Calculated properties

At the LAK on r²SCAN geometries level, an O atom (bonded to 2 In and 2 Zn; 3.80 Å from the defect) at an O vacancy (charge 0; the missing O was bonded to 3 In; nearest metals In at 1.7 Å, In at 2.1 Å, In at 2.4 Å, Ga at 2.9 Å and Ga at 3.5 Å) in amorphous InGaZnO4 (cooled at 3 K/ps) (remark: such values missed their lab check; a learned potential made the glass) shows a ¹⁷O NMR quadrupolar coupling parameter C_Q of -1.38 MHz.